With DFT (r2SCAN), we obtain for YNi in Cmcm a Drude plasma frequency of 4.31 eV, an rms band velocity at the Fermi level of 4.39 ×10⁵ m/s, a λ × ρ0 of 12.2 ×10⁻¹⁶ Ω m², a smallest principal plasma frequency of 3.27 eV, a ħω_p (max) of 5.07 eV and a best-axis ρλ of 8.95 ×10⁻¹⁶ Ω m².
Calculations on Zr2As2SeS in Imm2 with DFT (r2SCAN) yield a Drude plasma frequency of 1.46 eV, an rms band velocity at the Fermi level of 3.30 ×10⁵ m/s, a λ × ρ0 of 87.5 ×10⁻¹⁶ Ω m², a smallest principal plasma frequency of 0.76 eV, a ħω_p (max) of 2.27 eV and a best-axis ρλ of 38.8 ×10⁻¹⁶ Ω m².
With DFT (r2SCAN), we obtain for Hf2Mn3Al in R-3m a Drude plasma frequency of 1.99 eV, an rms band velocity at the Fermi level of 1.77 ×10⁵ m/s, a λ × ρ0 of 23.6 ×10⁻¹⁶ Ω m², a smallest principal plasma frequency of 1.95 eV, a ħω_p (max) of 2.05 eV and a best-axis ρλ of 22.1 ×10⁻¹⁶ Ω m².
With DFT (r2SCAN), we obtain for Fe3IrP8 in P2/m a Drude plasma frequency of 1.69 eV, an rms band velocity at the Fermi level of 3.18 ×10⁵ m/s, a λ × ρ0 of 59.3 ×10⁻¹⁶ Ω m², a smallest principal plasma frequency of 0.97 eV, a ħω_p (max) of 2.18 eV and a best-axis ρλ of 37.3 ×10⁻¹⁶ Ω m².